Calculated properties

compound  functional  Hf-O distance to the leaving ligand in the reactant [Å]  total Wiberg-Mayer bond order to the leaving ligand  relaxed force constant of the bond that breaks [N/m]  Bader charge on the leaving ligand in the reactant [e]  electronic dissociation energy to unrelaxed fragments [kJ/mol]
gas-phase reaction HfBr(OMe)3 → HfBr(OMe)2 + OMe  PBE0-D3(BJ)  1.896  1.03  435  -0.64  517